formula, system, theory, remark, result
"missing O atom with F added, near the boundary of amorphous Al2O3 on amorphous SiO2", 2.6 Å into the a-Al2O3 from interface 1, DFT-HSE06, one site in one model; a nearby site is lower; a lower state of another sort isn't counted; a lower structure may be missing; not checked against measurements, binding energy (positive if bound) relative to a free F atom (Fermi level at the VBM of amorphous Al2O3) 3.78 eV; binding energy (positive if bound) relative to a free F atom (Fermi level at mid-gap of amorphous Al2O3) 6.50 eV
an O vacancy with added F near the interface of Al2O3 on As-terminated In0.5Ga0.5As(001), "1.8 Å into the amorphous Al2O3 from interface 1, the upper As-terminated (001) face of In0.5Ga0.5As against Al2O3", DFT-HSE06, one site in one model; the carrier is trapped on other atoms nearby; not checked against measurements, binding energy (positive if bound) relative to a free F atom (charge +1 before and after) 6.54 eV